{"compound": "the reaction MoCl4* + H* → MoCl3* + HCl* on Si-terminated hexagonal MoSi2(10-11)", "method": "optB88-vdW//rev-vdW-DF2", "remark": "this method puts whole depositions too far uphill; the surface itself rearranges", "reaction energy with each species adsorbed separately [eV]": 0.42}
{"compound": "amorphous SiO2 surface with an OH density of 4.1 nm⁻²", "system": "reaction [CH3O3S]* + Ru(EtCp)2 → EtCp* + [CH3O3S]Ru(EtCp) (Ru(EtCp)2 = bis(ethylcyclopentadienyl)ruthenium) at a full inhibitor layer of methanesulfonic acid (bound by MeSO3H + OH* → CH3SO3* + H2O; 3.4 per nm²), less one molecule per cell,, slab cell with a surface area of 1.45 nm²", "method": "r²SCAN+rVV10", "remark": "not checked against measurements; one patch of a glass that a learned potential made; the slab has a lower form", "energy of the adsorbed products relative to the separated reactants [eV]": 2.10, "net reaction energy with reactants and products at infinite separation [eV]": 2.77}
{"compound": "amorphous ZrO2", "system": "reaction Zr-O + HCl → Zr-Cl + H-O of one molecule with one Zr-O bond, lowest found in a search over such bonds", "method": "PBE0-D3(BJ) on r²SCAN+rVV10 geometries", "remark": "the same calculation in r2SCAN+rVV10 missed its lab check on reaction energies; a learned potential made the glass; the search is unsure in glasses with a metal; includes a lasting rearrangement of the glass", "reaction energy relative to the gas-phase molecule and the pristine glass (negative = exothermic) [eV]": -0.58}
{"compound": "reaction Ir(acac)(CO)2* + O* → Ir(CH3C(O)CC(CH3)O)(CO)2* + OH* on Ir(211)", "system": "acac: acetylacetonate", "method": "optB88-vdW//rev-vdW-DF2", "remark": "this method puts whole depositions too far uphill", "reaction energy with each species adsorbed separately [eV]": -0.12}
{"compound": "H-terminated GaN(0001)-(2×2) with N adatoms", "system": "reaction Ga(CH3)3(g) + H* → Ga(CH3)2* + CH4(g) (exchange with a surface group; the molecule's C atom bonds to the surface group's H atom, and the rest of the molecule stays on the surface) at a surface N adatom, lateral cell area of 1.05 nm²", "method": "r²SCAN+rVV10", "remark": "not checked against measurements", "net reaction energy including product desorption, from separated reactants to separated products [eV]": -0.89, "E(adsorbed products) − E(separated reactants), before desorption [eV]": -1.16, "ΔE_des of the gaseous product [eV]": 0.27}
{"compound": "otherwise H-terminated Si(001)-2×1 with +3.0% in-plane strain", "system": "reaction Cl* + H* → HCl(g) (recombinative desorption) at neighbouring atoms of two dimers in one row (Si-Cl and Si-H), lateral cell area of 2.51 nm²", "method": "r²SCAN+rVV10", "remark": "not checked against measurements", "energy of reaction to the separated products [eV]": 3.11, "reaction energy to the adsorbed products, before desorption [eV]": 2.90, "ΔE_des of the gaseous product [eV]": 0.21}
{"compound": "clean W(110)", "system": "reaction iPrOH → C3H7O* + H* (by C-H scission; iPrOH = isopropanol), slab cell with a surface area of 1.13 nm²", "method": "optB88-vdW//r²SCAN+rVV10", "remark": "not checked against measurements", "energy of the adsorbed products relative to the separated reactants [eV]": -1.47}
{"compound": "the reaction CH3CHCHC* → CH3CCHC* + H* on Co/Si-terminated CoSi(100)", "method": "rev-vdW-DF2", "remark": "not checked against measurements", "reaction energy with each species adsorbed separately [eV]": 0.21}
{"compound": "amorphous Al2O3 with 7.2 OH per nm²", "system": "reaction O-H* + MoCl5 → O-MoCl4* + HCl at a full inhibitor layer of acetic acid (bound by AcOH + OH* → C2H3O2* + H2O; 5.4 per nm²), 1.11 nm² cell", "method": "rev-vdW-DF2//r²SCAN+rVV10", "remark": "not checked against measurements; a product has no bond to the surface, and might desorb; a surface atom is drawn up, over an unknown barrier; one patch of a glass that a learned potential made; other bonds change too; the reference layer relaxed to a lower form; the slab has a lower form", "energy of the adsorbed products relative to the separated reactants [eV]": 0.84, "net reaction energy with reactants and products at infinite separation [eV]": 1.08}
{"compound": "fragmentation of surface-bound COH into surface-bound OH and a carbon adatom on the nickel-terminated (100) face of delta-Ni2Si (axes chosen so that b < a < c)", "method": "optB88-vdW//rev-vdW-DF2", "remark": "not checked against measurements", "reaction energy with each species adsorbed separately [eV]": -0.37}
{"compound": "Langmuir–Hinshelwood reaction IrCl(CO)3* + SiH3* → Ir(CO)3* + SiH3Cl* on the Si termination of IrSi(011) (axis convention b < a < c)", "method": "optB88-vdW//rev-vdW-DF2", "remark": "this method puts whole depositions too far uphill", "reaction energy with each species adsorbed separately [eV]": 0.77}
{"compound": "the reaction RhF4* → RhF3* + F* on Si-terminated MnP-type RhSi(011) (axes b < a < c)", "method": "optB88-vdW//rev-vdW-DF2", "remark": "this method puts whole depositions too far uphill", "reaction energy with each species adsorbed separately [eV]": -1.05}